First-principles data

compound  case  theory  remark  initial-state O 1s core-level binding energy shift relative to the O average in the defect-free film [eV]  initial-state O 1s core-level binding energy shift relative to the same atom in the defect-free structure [eV]
Ga2O3 with an amorphous structure  O atom (bonded to 3 Ga; 2.84 Å from the defect) at an O vacancy (charge 0; the missing O was bonded to 3 Ga; nearest metals Ga at 1.7 Å, Ga at 1.7 Å, Ga at 2.1 Å, Ga at 3.1 Å and Ga at 3.2 Å)  DFT-r2SCAN  not checked against measurements; a learned potential made the glass; with the core hole its sign may differ  -0.01  0.04
amorphous In-Zn oxide (In:Zn = 2:1)  O atom (bonded to 3 In; 2.52 Å from the defect) at an O vacancy holding one H (charge -1; as H on metal; the missing O was bonded to 4 In; nearest metals In at 1.7 Å, In at 2.4 Å, In at 2.5 Å, In at 2.5 Å and Zn at 2.8 Å)  DFT-r2SCAN  not checked against measurements; a learned potential made the glass; it may ionize in a larger cell; metals trap two of the electrons, and in HSE06 such forms are almost never as stable as charge +1; includes a lasting rearrangement of the glass; without the cell's charged background, about 0.2 eV higher per unit of positive charge; with the core hole its sign may differ  0.05  0.33
amorphous Ga-Zn oxide (Ga:Zn = 5:1)  O atom (bonded to 2 Ga and 1 Zn; 2.85 Å from the defect) at an O vacancy holding two H (charge +2; as one H on metal and a hydroxyl; the missing O was bonded to 3 Ga; nearest metals Ga at 1.6 Å, Ga at 2.6 Å, Ga at 3.0 Å, Ga at 3.3 Å and Ga at 3.3 Å)  DFT-r2SCAN  not checked against measurements; a learned potential made the glass; without the cell's charged background, about 0.2 eV higher per unit of positive charge; with the core hole its sign may differ  -0.05  0.48
amorphous In-Zn mixed oxide with a molar In-to-Zn ratio of 5:1  O atom (bonded to 3 In and 1 Zn; 2.93 Å from the defect) at an O vacancy holding two H (charge +2; as one H on metal and a hydroxyl; the missing O was bonded to 2 In and 1 Zn; nearest metals Zn at 1.9 Å, In at 2.3 Å, In at 2.5 Å, Zn at 2.7 Å and In at 3.4 Å)  DFT-r2SCAN  not checked against measurements; a learned potential made the glass; without the cell's charged background, about 0.2 eV higher per unit of positive charge; with the core hole its sign may differ  -0.07  0.11
amorphous Ga-Zn mixed oxide with a molar Ga-to-Zn ratio of 1:1  O atom (bonded to 1 Ga and 2 Zn; 2.69 Å from the defect) at an O vacancy holding one H (charge -1; as H on metal; the missing O was bonded to 2 Ga and 1 Zn; nearest metals Ga at 1.4 Å, Ga at 2.0 Å, Zn at 2.0 Å, Ga at 3.3 Å and Ga at 3.5 Å)  DFT-r2SCAN  not checked against measurements; a learned potential made the glass; metals trap two of the electrons; includes a lasting rearrangement of the glass; without the cell's charged background, about 0.2 eV higher per unit of positive charge; with the core hole its sign may differ  -0.60  -0.05